First-principles data

* LiNbMoO6 (space group R3): PBEsol (remark: doubtful: it includes the strain energy of another functional's geometry) formation energy per atom -2.31 eV atom⁻¹
* monoclinic AlBP2 (space group #12): PET-OMAD-S (machine-learned potential) (remark: doubtful: it includes the strain energy of another functional's geometry) formation energy per atom -0.21 eV atom⁻¹